DFT results

Crystal  Case  Theory  Remark  Mean rate of pure mass-difference scattering of phonons by defects at 2 THz [ns⁻¹]  Mean rate of pure mass-difference scattering of phonons by defects at 3 THz [ns⁻¹]  Mean rate of pure mass-difference scattering of phonons by defects at 4 THz [ns⁻¹]  Mean rate of pure mass-difference scattering of phonons by defects at 6 THz [ns⁻¹]  Mean rate of pure mass-difference scattering of phonons by defects at 8 THz [ns⁻¹]  Mean rate of pure mass-difference scattering of phonons by defects at 12 THz [ns⁻¹]
3C-SiC  lead on the carbon site (Pb_C), charge q = 0, n_def = 1×10²⁰ cm⁻³  HSE06 (partly with r2SCAN force constants) + T-matrix and Boltzmann transport  the same calculation in r2SCAN missed its lab check  5.5  86  920  120  65  79